{"formula": "chromium-doped tetragonal ZrO2 (space group P42/nmc) with Cr on 12.5% of its cation sites and compensating vacancies on 3.12% of its O sites", "case": "zero pressure, one Zr28Cr4O62 SQS", "xc": "r2SCAN+rVV10", "remark": "not checked against measurements; the tetragonal cell is distorted, and is tetragonal only on average", "pseudocubic lattice parameter, shortest axis [Å]": 5.057, "median of the three pseudocubic lattice parameters [Å]": 5.095, "longest edge of the pseudocubic cell [Å]": 5.130}
{"formula": "P42/nmc ZrO2 containing 6.25 cation% Sc, compensating O vacancies on 1.56% and further uncompensated O vacancies on 3.12% of the O sites", "case": "zero pressure, one Zr30Sc2O61 SQS", "xc": "HSE06", "remark": "not checked against measurements", "pseudocubic lattice parameter, shortest axis [Å]": 5.068, "median of the three pseudocubic lattice parameters [Å]": 5.069, "longest edge of the pseudocubic cell [Å]": 5.171}
{"formula": "tetragonal (P42/nmc) Hf0.5Zr0.5O2 with uncompensated vacancies on 1.56% of the O sites", "case": "clamped to the polar phase's (111) plane at 0% biaxial strain, in its own lowest orientation, one quasi-random Hf16Zr16O63 cell", "xc": "LDA", "remark": "not checked against measurements", "pseudocubic lattice parameter, shortest axis [Å]": 5.014, "median of the three pseudocubic lattice parameters [Å]": 5.014, "longest edge of the pseudocubic cell [Å]": 5.120}
{"formula": "HfO2 with the monoclinic P21/c structure, Cd acceptors on 3.12% of the cation sublattice, O-site vacancies (1.56%) providing charge compensation", "case": "zero pressure, one Hf31CdO63 SQS", "xc": "HSE06", "remark": "not checked against measurements", "pseudocubic lattice parameter, shortest axis [Å]": 5.135, "median of the three pseudocubic lattice parameters [Å]": 5.178, "longest edge of the pseudocubic cell [Å]": 5.310}
{"formula": "antipolar orthorhombic ZrO2 (Pbca) with 6.25 cat.% Y, 3.12 cat.% Si and charge-compensating oxygen vacancies (1.56% of O sites)", "case": "zero pressure, one Zr29Y2SiO63 SQS", "xc": "r2SCAN", "remark": "not checked against measurements", "pseudocubic lattice parameter, shortest axis [Å]": 5.070, "median of the three pseudocubic lattice parameters [Å]": 5.120, "longest edge of the pseudocubic cell [Å]": 5.265}
{"formula": "monoclinic (P21/c) ZrO2 with Se on 6.25% of the anion sites", "case": "Zr32O60Se4 supercell, zero stress", "xc": "HSE06", "remark": "not checked against measurements", "pseudocubic lattice parameter, shortest axis [Å]": 5.257, "median of the three pseudocubic lattice parameters [Å]": 5.282, "longest edge of the pseudocubic cell [Å]": 5.285}
{"formula": "tetragonal (P42/nmc) Hf0.5Zr0.5O2 with uncompensated O vacancies on 3.12% of the O sites", "case": "coherent with the (001) plane of the polar phase at 0% biaxial strain, in its own most stable orientation, one SQS supercell (Hf16Zr16O62)", "xc": "r2SCAN", "remark": "not checked against measurements", "pseudocubic lattice parameter, shortest axis [Å]": 5.052, "median of the three pseudocubic lattice parameters [Å]": 5.067, "longest edge of the pseudocubic cell [Å]": 5.261}
{"formula": "monoclinic (P21/c) ZrO2 with Sc on 12.5% of the cation sites and Nb on 12.5% of the cation sites", "case": "stress-free, one quasi-random Zr24Sc4Nb4O64 cell", "xc": "PBEsol", "remark": "not checked against measurements", "pseudocubic lattice parameter, shortest axis [Å]": 5.095, "median of the three pseudocubic lattice parameters [Å]": 5.181, "longest edge of the pseudocubic cell [Å]": 5.268}